Computed values

Q: What does r2SCAN+rVV10 give for vanadium(II) sulfide in P1?
A: The bulk elastic modulus is 86 GPa.

Task: estimate the DFT-r2SCAN result for VSiO(PO4)2 in P-1.
Answer: bulk elastic modulus 28 GPa

Q: What does DFT-r2SCAN give for Ni2RuWRe2O11F in Amm2?
A: The bulk elastic modulus is 204 GPa.

Q: What does r2SCAN+U give for Mg32PtV7O40 in P2/m?
A: The bulk elastic modulus is 169 GPa.

Task: estimate the r2SCAN+rVV10 result for LiCa2ICl3F in P-1.
Answer: bulk elastic modulus 14 GPa

Q: What does DFT-r2SCAN give for Cs2Sn2W3O12 in P2_13?
A: The bulk elastic modulus is 10 GPa.

Q: What does DFT-r2SCAN give for La6Zr21C26 in Fm-3m?
A: The bulk elastic modulus is 172 GPa.

Task: estimate the r2SCAN+rVV10 result for CuAlSiTe4 in I-4.
Answer: bulk elastic modulus 43 GPa

Task: estimate the DFT-r2SCAN result for Y3GaO6 in Cmc2_1.
Answer: bulk elastic modulus 150 GPa

Q: What does DFT-r2SCAN give for Sc5As2S in Pnma?
A: The bulk elastic modulus is 95 GPa.

Q: What does DFT-PBEsol give for Mg2Zr in P-3m1?
A: The bulk elastic modulus is 50 GPa.

Q: What does DFT-r2SCAN give for CsSc6Te8 in Pmma?
A: The bulk elastic modulus is 31 GPa.

Q: What does DFT-r2SCAN give for Gd25Mo3O48 in R-3?
A: The bulk elastic modulus is 147 GPa.

Task: estimate the DFT-r2SCAN result for BeZnSi2As4 in P-42c.
Answer: bulk elastic modulus 81 GPa

Task: estimate the r2SCAN+rVV10 result for CaSc2Se4 in R-3m.
Answer: bulk elastic modulus 39 GPa

Task: estimate the DFT-r2SCAN result for LaPtSi in I4_1md.
Answer: bulk elastic modulus 115 GPa

Task: estimate the DFT-r2SCAN result for CuPd7S8 in Pm.
Answer: bulk elastic modulus 119 GPa

Task: estimate the DFT-r2SCAN result for Mn2Ge in P6_3/mmc.
Answer: bulk elastic modulus 87 GPa

Q: What does r2SCAN+rVV10 give for Cs2Ca2BiSb in P4/nmm?
A: The bulk elastic modulus is 19 GPa.

Q: What does DFT-r2SCAN give for Ta5Nb3C4 in Pm?
A: The bulk elastic modulus is 261 GPa.

Task: estimate the DFT-r2SCAN result for Li2Sr2IF5 in P4/nmm.
Answer: bulk elastic modulus 28 GPa

Task: estimate the r2SCAN+rVV10 result for PtGeSe in Pca2_1.
Answer: bulk elastic modulus 140 GPa

Task: estimate the DFT-PBEsol result for InGa3Te4 in I422.
Answer: bulk elastic modulus 30 GPa

Q: What does r2SCAN+rVV10 give for MgRu3Si4 in P-1?
A: The bulk elastic modulus is 198 GPa.